iridium (space group #225), interstitial B (B(i)) diffusion, at the highest-energy saddle point for 3D diffusion, B coordinated by 4 Ir by r²SCAN -> shortest B-Ir interatomic distance 1.89 angstrom, d(B–nearest ideal Ir site) 1.59 angstrom, B jump distance 1.66 angstrom